First-principles data

HPbOI [No. 12], 2D slab, 3 layers / BEEF-vdW / ionization potential (IP): 5.95 eV
perovskite scandium chromite, (001) surface plane, 5.0 Å film / DFT (PBEsol) (remark: not the ground state) / ionization potential (IP): 4.53 eV
TiBi2 [No. 70], (100) surface plane, 8.6 Å film / hybrid DFT (HSE06) / work function: 4.26 eV
Y4Rh3Bi8 [No. 115], neutral yttrium-on-bismuth antisite defect (site 2 of 4), 30-atom cell / r²SCAN+SOC (remark: doubtful) / near-Fermi-level density of states (DOS, window half-width ≈ 0.4 eV): 0.648 states/eV per atom
Mn3Sn [No. 194], arsenic substitutional on tin, 1 in 6 / AM05 / near-Fermi-level density of states (DOS, window half-width ≈ 0.4 eV): 1.233 states/eV per atom / near-EF spin polarization: 31.15 % / net spin magnetization integrated over the cell: 29.72 Bohr magnetons / highest spin magnetic moment among all atomic sites: 1.724 Bohr magnetons
RbMgCrF6 [No. 149], potassium substitutional on rubidium, 25% K / SCAN0 / theoretical width of the largest electronic gap close to EF: 7.795 eV / theoretical highest occupied to lowest unoccupied eigenvalue gap: 7.795 eV / net spin magnetization integrated over the cell: 12 Bohr magnetons / highest spin magnetic moment among all atomic sites: 2.871 Bohr magnetons
germanium selenide (GeSe) [No. 8], neutral vacancy on the selenium sublattice (4-fold site), 30-atom cell, Ge-rich / r²SCAN+SOC (remark: doubtful: it includes the strain energy of another functional's geometry) / formation energy E_f: 1.64 eV
ordered Sc0.75Al0.25N [No. 10], neutral vacancy on the nitrogen sublattice (site 5 of 6), 32-atom cell, from the pure elements / DFT (PBEsol) / formation energy E_f: 4.02 eV
In3AlAs2Sb2 [Pmm2], Si substituting for As (next to 4 In), 1 in 8 / r²SCAN+SOC (remark: doubtful: it includes the strain energy of another functional's geometry) / substitution energy: 1.53 eV
VPd3Cu2 [No. 123], (110) surface plane, 11.6 Å film / PET-MAD-S 1.6 (machine-learned potential) / surface energy per unit area: 1.92 J m-2
ordered Ge3.5Si3.5C [No. 1], indium substitutional on silicon (site 2 of 7), 1 in 14 / PET-OMat-S (machine-learned potential) / substitution energy: 1.18 eV
Rb2AgCl7 [No. 12], (100) surface plane, 10.0 Å film / hybrid DFT (HSE06) / E_vac − E_CBM: 5.03 eV